Computed values

formula; symmetry; case; functional; remark; result
reaction Rh(EtCp)(cod)* + O* → Rh(cyclo[CCH2CH2CHCHCH2CH2CH])(EtCp)* + OH* on Rh(100); -; cod: 1,5-cyclooctadiene; rev-vdW-DF2; -; "C-H distance in the transition state (breaking bond) 1.38 Å; H-O distance in the transition state (forming bond) 1.27 Å; magnitude of the transition state's imaginary frequency (rigid slab) 1370 cm-1; net Bader charge on the adsorbate in the transition state -0.38 e; zero-point correction to the forward barrier -0.11 eV"
a-HfO2 with 6.7 OH/nm²; -; etch step *Hf + *OH + HCl(g) → *Hf-Cl + H2O(g) (HCl turning OH into H2O), 1.19 nm² cell; RPBE//r²SCAN+rVV10; "not checked against measurements; one patch of a glass that a learned potential made"; "reaction energy (from the separated reactants to the separated products) 0.15 eV; reaction energy (from the separated reactants to the separated products, at the best site found) -0.64 eV; reaction energy (from the separated reactants to the adsorbed products, before desorption) -0.18 eV"
(CH3)2NNH2 on Mo(110) with 5.3 preadsorbed I atoms per nm²; -; 1.12 nm² cell; RPBE//rev-vdW-DF2; the same calculation in rev-vdW-DF2 missed its lab check on clean surfaces; "adsorption energy (negative if bound) 0.24 eV; change in adsorption energy from the clean surface (positive if weaker) 0.85 eV"
amorphous In-Zn oxide (In:Zn = 1:2); -; Zn atom (bonded to 5 O at 1.99 to 2.18 Å), defect-free, quenched sample 5; HSE06 on r²SCAN geometries; "such values missed their lab check; a learned potential made the glass"; quadrupole coupling C_Q of ⁶⁷Zn 14.6 MHz
reaction Co(iPr-amd)2* → Co(iPr-amd)* + iPr-amd* on Co/Si-terminated CoSi2(110); -; iPr-amd: N,N'-diisopropylacetamidinate; rev-vdW-DF2; this method puts whole depositions too far uphill; reaction energy (each species adsorbed separately) -3.17 eV
the reaction H2* → 2 H* on Al/Ir-terminated IrAl(110) precovered with 4.9 I per nm²; -; 1.02 nm² cell; optB88-vdW//rev-vdW-DF2; the same calculation in rev-vdW-DF2 missed its lab check on clean surfaces' barriers; "reverse activation barrier from the separately adsorbed products 1.72 eV; energy of the transition state relative to the gas-phase reactant 1.07 eV"
CH2NH2 adspecies on the Al termination of Ni2Al3(10-11); -; -; optB88-vdW//rev-vdW-DF2; the same calculation in rev-vdW-DF2 missed its lab check; formation energy (against CH4(g), NH3(g) and H2(g)) -0.37 eV
Ti/1T-ZrS2 monolayer (single adatom); -; -; rev-vdW-DF2; the same calculation in r2SCAN+rVV10 missed its lab check on metal adatoms; adsorption energy from the free atom (negative if bound) -5.177 eV
amorphous In-Zn mixed oxide with a molar In-to-Zn ratio of 2:1; -; "In atom (bonded to 5 O; to 6 O without the defect; 2.49 Å from the defect) at an O vacancy (charge 0; the missing O was bonded to 4 In; nearest metals In at 2.0 Å, In at 2.0 Å, In at 2.5 Å, In at 2.6 Å and In at 3.3 Å)"; LAK on r²SCAN geometries; "such values missed their lab check, which had only other elements; a learned potential made the glass; it may ionize in a larger cell; includes a lasting rearrangement of the glass"; quadrupole coupling C_Q of ¹¹⁵In 276 MHz
bare monoclinic ZrO2(-111); -; "Cl atom (bonded to Si; 3.8 Å above the adsorbate-free surface's top heavy atom) of intact adsorbed SiCl4, coverage 0.75 per nm²"; r²SCAN ΔSCF on r²SCAN+rVV10 geometries; "its lab check passed, but had no case like this; at best metastable, as a reacted form is lower"; core-level Cl 2p3/2 binding energy (from the vacuum level of the adsorbate-free surface, calibrated to one measured line) 203.63 eV
OsSi; Pm-3m; free-standing 0.94 nm diameter [111] nanowire, 28 atoms per repeat, as Os14Si14; DFT (r2SCAN); this method missed its lab check on elements' work functions; work function 4.92 eV
4H-SiC; P63mc; Cl on C's site next to Mg on Si's site, 4H polytype, charge 0, spin 1/2, on the hexagonal site of C and the quasi-cubic site of Si, about C1 symmetry, nucleus: C with 4 Si at 1.85 to 1.90 Å, 4.36 Å from the atom with the most spin; r²SCAN on HSE06 geometries; -; net spin on the atom (in its Voronoi cell) 0.013 electrons